Simulation summary

crystal; space group; system; method; remark; result
Al₂Ge₂O₇; C2/c, no. 15; holes; r²SCAN+SOC; The holes are so heavy that they may hop rather than move in bands, which the calculation assumes; "maximum power factor per unit relaxation time (PF/τ) at 300 K 11 ×10¹⁰ W/(m K² s); maximum power factor per unit relaxation time (PF/τ) at 600 K 16 ×10¹⁰ W/(m K² s); maximum power factor per unit relaxation time (PF/τ) at 900 K 17 ×10¹⁰ W/(m K² s)"
bilayer with PbFI on top of WTe₂; -; -; HSE06 with a spin-orbit shift; -; "theoretical Eg(bottom layer) 1.139 eV; theoretical Eg(top layer) 2.692 eV"
Ir₅Cr₂Mo; Fmm2, no. 42; -; DFT (r2SCAN); -; "antiferromagnetic ordering temperature 680 K; maximum magnon propagation speed 110 km/s"
Li4TiIrO6; C2; -; DFT (r2SCAN); -; "unsigned quadrupole coupling constant (QCC) of Ir 482 MHz; highest pure quadrupole resonance frequency of iridium 242 MHz"
Ba2Ca2Zn; I4/mmm; -; DFT (r2SCAN); -; "principal EFG component Vzz at the Ba site 0.16 ×10²¹ V/m²; asymmetry parameter of the electric field gradient at Ba 0.00; unsigned quadrupole coupling constant (QCC) of Ba 0.910 MHz; highest pure quadrupole resonance frequency of barium 0.455 MHz; principal EFG component Vzz at the Ca site -0.20 ×10²¹ V/m²; asymmetry parameter of the electric field gradient at Ca 0.00"
Au₂Bi deposited on InGaAs₂(001); -; -; DFT (r2SCAN); -; interface energy 0.44 J/m2
Eu₂B₅O₉Br; Pnn2, no. 34; -; r²SCAN+U; -; TCW 2.2 K
InY₃S; Cmcm, no. 63; -; r²SCAN+rVV10; -; "unsigned quadrupole coupling constant (QCC) of S 2.45 MHz; highest pure quadrupole resonance frequency of sulfur 1.29 MHz"
Ca2AgAu; Pmc21; 197Au Mössbauer spectrum; DFT (r2SCAN); -; "Au quadrupole splitting 1.47 mm/s; principal EFG component Vzz at the Au site 13.1 ×10²¹ V/m²; asymmetry parameter of the electric field gradient at Au 0.57"
ErAu deposited on Ga₂AsSb(001); -; -; DFT (r2SCAN); -; interface energy -0.15 J/m2
BiLiRbF₆; P3̄1c, no. 163; -; DFT (r2SCAN); -; E_f -2.61 eV per atom
SrMg9Zn2; I41/amd; -; DFT (r2SCAN); -; average Bader charge of Mg 0.75 e